{"formula": "amorphous SiO₂ with 4.1 OH per 100 Å² of surface", "case": "reaction [C2H3O2]* + Mo(NMe2)4 → NMe2* + [C2H3O2]Mo(NMe2)3 (Mo(NMe2)4 = tetrakis(dimethylamido)molybdenum) at a full inhibitor layer of acetic acid (bound by AcOH + OH* → C2H3O2* + H2O; 3.4 per nm²), less one molecule per cell,, 1.45 nm² cell, gas at 10 Pa", "xc": "transition-state theory on rev-vdW-DF2//r2SCAN+rVV10", "remark": "not checked against measurements; from a constrained structure, not a true saddle; one patch of a glass that a learned potential made; the slab has a lower form; with estimated vibrations", "log10(k/s⁻¹) from the adsorbed state at 250 °C": 5.0}
{"formula": "clean W(110) surface", "case": "reaction Hf(NEtMe)4 → Hf(NEtMe)3* + NEtMe* (Hf(NEtMe)4 = tetrakis(ethylmethylamido)hafnium) at a full inhibitor layer of bis(dimethylamino)dimethylsilane (bound by SiMe2(NMe2)2 → SiC4H12N* + C2H6N*; 1.3 per nm²), 1.48 nm² cell, gas at 10 Pa", "xc": "transition-state theory on rev-vdW-DF2//r2SCAN+rVV10", "remark": "not checked against measurements; an unconfirmed saddle; the inhibitors move aside, over an unknown barrier; the top may be a constrained point on the way into the layer; with estimated vibrations", "log10(k/s⁻¹) from the adsorbed state at 250 °C": -17.2}
{"formula": "amorphous HfO2 with 6.7 OH per nm²", "case": "reaction [C2H5O]* + HfCp(NMe2)3 → NMe2* + [C2H5O]Hf(C5H5)(NMe2)2 (HfCp(NMe2)3 = (cyclopentadienyl)tris(dimethylamido)hafnium) at a full inhibitor layer of ethanol (bound by EtOH + OH* → C2H5O* + H2O; 5.9 per nm²), less one molecule per cell,, 1.19 nm² cell, gas at 10 Pa", "xc": "transition-state theory on optB88-vdW//r2SCAN+rVV10", "remark": "not checked against measurements; a higher saddle may lie on the way; from a constrained structure, not a true saddle; one patch of a glass that a learned potential made; the constraint may raise the top; with estimated vibrations", "log10(k/s⁻¹) from the adsorbed state at 250 °C": -21.8}
{"formula": "bare Ru(0001)", "case": "reaction Ta(NMe2)5 → C10H29N5Ta* + H* (by C-H scission; Ta(NMe2)5 = pentakis(dimethylamido)tantalum) at a full inhibitor layer of acetylacetone (enol) (bound by Hacac → C5H7O2* + ½ H2; 2.5 per nm²), less one molecule per cell,, 1.57 nm² cell, gas at 10 Pa", "xc": "transition-state theory on optB88-vdW//r2SCAN+rVV10", "remark": "not checked against measurements; with estimated vibrations", "log10(k/s⁻¹) from the adsorbed state at 250 °C": 2.4}
{"formula": "clean Cu(111) surface", "case": "reaction HfCp(NMe2)3 → C11H22HfN3* + H* (by C-H scission; HfCp(NMe2)3 = (cyclopentadienyl)tris(dimethylamido)hafnium) at a full inhibitor layer of benzenethiol (bound by PhSH → C6H5S* + ½ H2; 5.4 per nm²), 1.48 nm² cell, gas at 10 Pa", "xc": "transition-state theory on optB88-vdW//r2SCAN+rVV10", "remark": "not checked against measurements; a surface atom is drawn up, over an unknown barrier; from a constrained structure, not a true saddle; its electronic state is in doubt; with estimated vibrations", "log10(k/s⁻¹) from the adsorbed state at 250 °C": -18.8}
{"formula": "amorphous Al₂O₃ with 7.2 OH per 100 Å² of surface", "case": "reaction MoCl5 → MoCl4* + Cl* at a full inhibitor layer of butylsilane (bound by SiH3(nBu) + H* → SiC4H11* + H2; 2.7 per nm²), less one molecule per cell,, 1.11 nm² cell, gas at 10 Pa", "xc": "transition-state theory on rev-vdW-DF2//r2SCAN+rVV10", "remark": "not checked against measurements; from a constrained structure, not a true saddle; one patch of a glass that a learned potential made; the constraint may raise the top; the slab has a lower form; with estimated vibrations", "log10(k/s⁻¹) from the adsorbed state at 400 °C": 8.7}
{"formula": "β-Si₃N₄(0001) with 6.0 × 10¹⁴ cm⁻² OH and 6.0 × 10¹⁴ cm⁻² NH", "case": "reaction N-H* + Ru(dmpd)2 → N-Ru(dmpd)* + Hdmpd (Ru(dmpd)2 = bis(2,4-dimethylpentadienyl)ruthenium), 1.50 nm² cell, gas at 10 Pa", "xc": "transition-state theory on HSE06-D3(BJ)//r2SCAN+rVV10", "remark": "r2SCAN+rVV10 missed its lab check on sticking probabilities; a higher saddle may lie on the way; the slab has a lower form; with estimated vibrations", "log10(k/s⁻¹) from the adsorbed state at 250 °C": -8.6}
{"formula": "amorphous Ta2O5 with 4.7 OH per nm²", "case": "reaction O-H* + Ru(tmm)(CO)3 → O-Ru(CO)3(tmm·H)* (Ru(tmm)(CO)3 = tricarbonyl(trimethylenemethane)ruthenium) at a full inhibitor layer of (dimethylamino)trimethylsilane (bound by SiMe3(NMe2) + H* → SiC3H9* + C2H7N; 3.9 per nm²), 1.27 nm² cell, gas at 10 Pa", "xc": "transition-state theory on optB88-vdW//r2SCAN+rVV10", "remark": "not checked against measurements; a structure isn't fully relaxed; from a constrained structure, not a true saddle; one patch of a glass that a learned potential made; the slab has a lower form; with estimated vibrations", "log10(k/s⁻¹) from the adsorbed state at 250 °C": -45.9}
{"formula": "bare (100) face of TiN", "case": "reaction [C5H7O2]* + Ru(C6H6)(chd) → [C5H7O2]Ru(C6H6)* + chd (Ru(C6H6)(chd) = (benzene)(1,3-cyclohexadiene)ruthenium) at a full inhibitor layer of acetylacetone (enol) (bound by Hacac → C5H7O2* + ½ H2; 3.4 per nm²), less one molecule per cell,, 1.78 nm² cell, gas at 10 Pa", "xc": "transition-state theory on optB88-vdW//r2SCAN+rVV10", "remark": "not checked against measurements; a higher saddle may lie on the way; from a constrained structure, not a true saddle; its electronic state is in doubt; with estimated vibrations", "log10(k/s⁻¹) from the adsorbed state at 250 °C": -15.5}
{"formula": "NH₂/NH₃-terminated AlN(0001), with NH₂ on 3/4 and NH₃ on 1/4 of the topmost Al atoms", "case": "reaction N-H* + MoOCl4 → N-MoCl4(OH)*, 1.00 nm² cell, gas at 10 Pa", "xc": "transition-state theory on rev-vdW-DF2//r2SCAN+rVV10", "remark": "this method missed its lab check on sticking probabilities; an electron probably moves on adsorption; other bonds change too; the adsorbed molecule is an ion; the polar slab has an unscreened field; with estimated vibrations", "log10(k/s⁻¹) from the adsorbed state at 250 °C": 0.7}
{"formula": "amorphous InGaZnO₄ with 6.9 OH per 100 Å² of surface", "case": "reaction O-[C3H9Si]* + MoO2Cl2 → O-MoO2Cl* + [C3H9Si]Cl at a full inhibitor layer of (dimethylamino)trimethylsilane (bound by SiMe3(NMe2) + H* → SiC3H9* + C2H7N; 3.4 per nm²), less one molecule per cell,, 1.16 nm² cell, gas at 10 Pa", "xc": "transition-state theory on HSE06-D3(BJ)//r2SCAN+rVV10", "remark": "not checked against measurements; an unconfirmed saddle; one patch of a glass that a learned potential made; other bonds change too; the slab has a lower form; with estimated vibrations", "log10(k/s⁻¹) from the adsorbed state at 400 °C": -2.7}